DFT results

compound & symmetry & theory & result \\
\hline
HfMgCl6 & P-31c & r2SCAN+rVV10 & quadrupole coupling size (Hf) 103 MHz; highest NQR line (Hf) 22.0 MHz; field gradient Vzz (Cl) -5.60 ×10²¹ V/m²; field gradient's asymmetry (Cl) 0.79; quadrupole coupling size (Cl) 11.1 MHz; highest NQR line (Cl) 6.09 MHz \\
Si6O7Cl10 & P21/m & r2SCAN+rVV10 & hole mass (along b) 2.9 m_e; hole mass (at 18° from [101]) 3.1 m_e; hole mass (along [10−1]) 16 m_e \\
Cs2HfCl5F & I4mm & r2SCAN+rVV10 & energy above hull 20 meV/atom; cohesive energy 4.37 eV/atom; density 4.00 g/cm³; formation energy with spin-orbit coupling -2.623 eV/atom \\
ZnZrSc2N & P4/mmm & DFT (r2SCAN) & wavelength (dip in reflectance) 660 nm; reflectance (dip in reflectance) 44 % \\
MoRa2F8 & C2/m & r2SCAN+U & mean Bader basin volume (Ra) 28.7 Å³; mean Bader basin volume (Mo) 10.7 Å³; mean Bader basin volume (F) 17.0 Å³ \\
V3K2CsF12 & P-1 & r2SCAN+U & effective density of valence states at 300 K 1.4e+21 per cm³; distance to the next valence band of its spin 0.01 eV \\
Ta4CoNi & I422 & DFT (r2SCAN) & colour CIELAB (L*) 81; colour CIELAB (a*) 0.00; colour CIELAB (b*) 3; colour CIELAB (C*) 3 \\
GaTa4C2P & P-6m2 & DFT (r2SCAN) & states at the Fermi level 0.31 per eV per atom \\
Cr2O(PO4)2 & Pnma & r2SCAN+U & energy of formation -2.19 eV per atom \\
Zn4Pd2Y & P42/mnm & DFT (r2SCAN) & states at the Fermi level 0.34 per eV per atom \\
AlZnAg2 & Cm & DFT (r2SCAN) & mean Bader charge (Ag) -0.49 e; mean Bader charge (Zn) 0.08 e; mean Bader charge (Al) 0.91 e \\
PdV2Ti & P42/mmc & DFT (r2SCAN) & log moment slope with log volume 5.61; hydrostatic bulk modulus 148 GPa \\
CrMo2Ge & P42/mmc & DFT (r2SCAN) & mean Bader charge (Mo) 0.14 e; mean Bader charge (Cr) 0.45 e; mean Bader charge (Ge) -0.73 e \\
KSbIF3 & P-1 & r2SCAN shifted to the HSE06 gap & onset of direct absorption at 1 per μm 4.20 eV; theoretical onset above band gap 0.06 eV; onset of direct absorption at 10 per μm 4.32 eV; direct absorption at 589 nm 0.00 per μm; efficiency of an ideal solar cell 0.5 μm thick by direct absorption 0.0 % \\
LuKFr2I6 & Fm-3m & DFT (r2SCAN) & r2SCAN gap without the coupling 3.96 eV \\
KLiIn2O4 & Cmcm & DFT (r2SCAN) & mean electron mass 0.26 electron masses \\
Sr2LaWO6 & P-1 & r2SCAN+U shifted to the HSE06 gap & refractive index at long wavelengths 2.27; electronic permittivity 5.16; refractive index at 589 nm 2.13; birefringence at long wavelengths 0.094; birefringence at 589 nm 0.082; onset of direct absorption at 1 per μm 0.98 eV \\
AlInScY & F-43m & DFT (r2SCAN) & mean Bader basin volume (Y) 17.4 Å³; mean Bader basin volume (Sc) 13.8 Å³; mean Bader basin volume (In) 31.5 Å³; mean Bader basin volume (Al) 28.9 Å³ \\
Mn2FeV3P6O24 & P1 & r2SCAN+U & mean Bader charge (Mn) 1.64 e; mean Bader charge (Fe) 2.07 e; mean Bader charge (V) 2.25 e; mean Bader charge (P) 3.90 e; mean Bader charge (O) -1.48 e \\
Ir4Ta3Ti & P4/mmm & DFT (r2SCAN) & permittivity at 633 nm (ε1) 14; permittivity at 633 nm (ε2) 18 \\
Sn4ZnAg3Sr2 & P-4m2 & DFT (r2SCAN) & absorption of a small sphere in water (400 to 700 nm) 18 μm²/μm³; absorption of a small sphere in water (700 to 1350 nm) 8.3 μm²/μm³ \\
PdCuBr4 & C2/m & r2SCAN+rVV10 & net moment 0.00 μB per atom \\
GaAu3Ca & Pa-3 & DFT (r2SCAN) & reflectance (450 nm) 59 %; reflectance (550 nm) 68 %; reflectance (633 nm) 68 %; reflectance (650 nm) 68 % \\
AlBiS & C2/m & r2SCAN+rVV10 & bulk over shear modulus 2.39; longitudinal sound speed 2.57 km/s; transverse sound speed 1.33 km/s; mean sound speed 1.49 km/s; Debye temperature 146 K; minimum lattice thermal conductivity 0.32 W/(m K) \\
HfNa2Si2O7 & P-1 & DFT (r2SCAN) & cohesive energy with spin-orbit coupling 6.14 eV/atom \\
Pd4La2Sb3P & P-4m2 & DFT (r2SCAN) & field gradient Vzz (La) -1.59 ×10²¹ V/m²; field gradient's asymmetry (La) 0.81; quadrupole coupling size (La) 7.91 MHz; highest NQR line (La) 1.58 MHz; field gradient Vzz (P) -4.74 ×10²¹ V/m²; field gradient's asymmetry (P) 0.00 \\
ZnCo3Nb2 & P63/mmc & DFT (r2SCAN) & states at the Fermi level per eV per atom of its element (Nb 4d) 1.00; states at the Fermi level per eV per atom of its element (Co 3d) 0.91; states at the Fermi level per eV per atom of its element (Zn 3d) 0.025 \\
C26H39Cl2DyN2O4 & C2 & r2SCAN+rVV10 shifted to the HSE06 gap & refractive index at long wavelengths 1.68; electronic permittivity 2.83; refractive index at 589 nm 1.71; birefringence at long wavelengths 0.135; birefringence at 589 nm 0.158; Abbe number 30 \\
Cs2BaCu2F7 & I4/mmm & r2SCAN + SOC & orbital moments (spins along c, Cu) 0.001 μB; orbital moments (spins along [110], Cu) 0.065 μB \\
Y2O6S & I-42m & hybrid DFT (HSE06) & theoretical band gap 7.04 eV \\
Ti4PS5 & C2/m & DFT (r2SCAN) & unscreened plasma energy of free electrons 3.16 eV; least unscreened plasma energy over polarisations 1.89 eV; lowest plasmon 20.67 eV; sunlight absorbed by an opaque piece 56 %; daylight through a 10 nm film 41 %; width of hyperbolic range 0.00 eV \\
CoGaCrO4 & P4122 & r2SCAN+U & field gradient Vzz (Co) 0.049 ×10²¹ V/m²; field gradient's asymmetry (Co) 0.49; quadrupole coupling size (Co) 0.497 MHz; highest NQR line (Co) 0.104 MHz; field gradient Vzz (Ga) -1.98 ×10²¹ V/m²; field gradient's asymmetry (Ga) 0.01 \\